First-principles data

At the WC level, moissanite-6H (SiC) shows a me* of 0.49 mₑ. Experiment gives it an electron mass of 0.69 m_e (6H). According to revTPSS, hexagonal Mo1 S2 Ta1 Te2 (P-6m2, hexagonal) has a N(E) within ~0.2 eV of EF of 0.575 states/eV per atom. According to LDA, rhombohedral C5 Pb1 Si4 (R3m, rhombohedral) has a me* of 0.37 mₑ. At the LAK level, orthorhombic Cs2 Pt3 S2 Se2 (Fmm2, orthorhombic) shows a theoretical band gap Eg of 1.7 eV. At the LDA level, orthorhombic Bi2 Ge1 S1 Te3 (Imm2, orthorhombic) (remark: doubtful: it includes the strain energy of another functional's geometry) shows a formation energy per atom of 0.0 eV atom⁻¹. According to r2SCAN+rVV10, trigonal C1 Ge2 Pb1 Si2 (P3m1, trigonal) (biaxial ε∥ = +1.6%, (0001) plane) has a volume of 19 Å³ per atom. According to HSE06, trigonal Li1 Rb1 S2 (P3m1, trigonal) has a theoretical Eg^dir of 2.478 eV. According to r2SCAN+rVV10, cubic Co (Fm-3m, cubic) has a magnetization M of 1.8 Bohr magnetons per atom. Experiment gives Co (Fm-3m) a saturation moment per atom of 1.7 μB (fcc, bulk phase value).